DFT results

ruthenium [P6$_3$/mmc, #194], solute element W at the (0001)-oriented free surface, W substituting for a step-edge Ru atom at the close-packed A step (square microfacet), one per 8.1 Å of step, unreconstructed vicinal (01$\bar{1}$9) surface, alternating A and B steps, mean terrace width 10.5 Å by PBEsol (remark: converged only to about 0.04 eV) → work function change relative to the clean surface -0.02 eV
zincblende gallium arsenide [F$\bar{4}$3m, #216], point defect Rh$_\text{Ga}$, spin state with total moment 2 μB for defect charge 0 and 3 μB for defect charge -1 by HSE06 (remark: the spin is unsure; such values missed their lab check) → E$_{rel}$ (q = 0, from the q = -1 geometry) 0.14 eV, Huang–Rhys S of the final charge state 0 after a vertical transition at the geometry of charge state -1 10, ħΩ (charge 0, 0/-1 configuration coordinate) 13 meV, E$_{rel}$ (q = -1, from the q = 0 geometry) 0.15 eV, Huang–Rhys S of the final charge state -1 after a vertical transition at the geometry of charge state 0 11, ħΩ (charge -1, 0/-1 configuration coordinate) 14 meV
oxygen-vacancy–fluorine complex near the interface of an amorphous HfO$_2$ film on amorphous Al$_2$O$_3$, 0.1 Å from interface 1 on the amorphous Al$_2$O$_3$ side by r2SCAN (remark: one site in one model; includes a wider rearrangement of the stack; not checked against measurements) → E$_b$ (positive if bound) vs. interstitial F 5.2 Å into amorphous HfO$_2$, E$_F$ at the conduction band minimum of amorphous HfO$_2$ -1.15 eV
amorphous multicomponent oxide with In, Ga and Zn cations in a mole ratio of 3:2:1, O atom (bonded to 1 In, 1 Ga and 1 Zn; 2.71 Å from the defect) at an O vacancy holding one H (charge -1; as H on metal; the missing O was bonded to 2 In and 2 Ga; nearest metals Ga at 1.6 Å, In at 2.1 Å, Ga at 2.2 Å, In at 2.8 Å and Zn at 3.4 Å) by LAK on r2SCAN geometries (remark: such values missed their lab check; a learned potential made the glass; it may ionize in a larger cell; metals trap two of the electrons, and in HSE06 such forms are almost never as stable as charge +1) → nuclear quadrupole coupling constant C_Q of ¹⁷O 5.70 MHz
the gas-phase protolysis PtCl2(CO)2 + PH3 → Pt(PH2)Cl(CO)2 + HCl by ωB97X-D3(BJ) → Pt–Cl bond distance (reacting bond, first reactant) 2.28 Å, Mayer bond order of the reacting Pt-Cl bond in the first reactant 0.81, Pt Hirshfeld charge (first reactant) 0.33 e, length of the reacting H–P bond in the second reactant 1.42 Å, H–P Mayer bond order in the second reactant (reacting bond) 0.98
rutile cell of 16 TiO$_2$ formula units in which 1 Nd and 1 Ta occupy Ti sites, lowest-energy configuration in the search, zero-stress geometry, symmetry Cm, a ≤ b along the parent rutile axes by LDA (remark: not checked against measurements; the rutile cell is partly reconstructed; the rutile cell can't hold a distortion that may lower it) → unit cell parameter a 4.590 Å, b 4.590 Å, c lattice parameter 2.980 Å, volume per formula unit 31.39 Å3, largest deviation of α, β or γ from 90° 0.4 deg
CH$_4$ on α-cristobalite SiO$_2$ (101) with 4.9 NH$_2$ per square nanometre, molecular adsorption, coverage 0.61 nm⁻² by rev-vdW-DF2//r2SCAN+rVV10 (remark: not checked against measurements; the surface is metastable, as it has a lower form) → ΔE$_{ads}$ (negative means binding) -0.18 eV
tantalum nitride [P$\bar{6}$2m, #189], Os diffusing interstitially by r2SCAN → QTAIM (Bader) net atomic charge of Os at the saddle point -0.41 e, μ(Os) at the transition state 0 μB, relaxation volume at the saddle point 20.8 Å3, shortest Os-N interatomic distance at the saddle point 1.95 Å, shortest Os-Ta interatomic distance at the saddle point 2.21 Å